- Na₂TaNbO₆ (R3, #146): GGA-PBEsol conduction-band effective mass 0.61 m_e
- Sr₃Ti₂SnO₉ (P4/mmm, #123): r²SCAN mean atomic volume 12.5 A^3/atom
- VPt₂Si₃ (Pmc2₁, #26), biaxially strained by +1.2% in the (001) plane: PET-OMAD-S (machine-learned potential) strain energy 4.484 meV atom⁻¹, avg. in-plane stress (+ = tension) 4.176 GPa
- AlBN2 (C2/m): HSE calculated E_g (direct) 4.279 eV
- Rb₂SnGeBr₆ (P4/mmm, #123), cell parameters taken from Rb₂SnGeI₆: GGA-PBEsol conduction-band effective mass 0.24 m_e
- L10 NiCu, biaxially strained by +4.5% in the (100) plane, cell otherwise fixed: DFT-LDA calculated electronic band gap 0.00 eV
- LiAgB₂Si₂ (P-3m1, #164): GGA-PBE mass density 3.914 g/cm^3, average nearest-neighbor distance ⟨d_NN⟩ 2.250 Å, unit-cell edge length a 3.430 Å, c-axis length 8.018 Å, average nearest-neighbor distance at the 3-coordinate Si site 1.983 Å
- SrIr2 (Fd-3m), +1% biaxial strain in the (001) plane: GGA-PBE electronic DOS in a window of about ±0.2 eV centered on the Fermi energy 1.024 states/eV per atom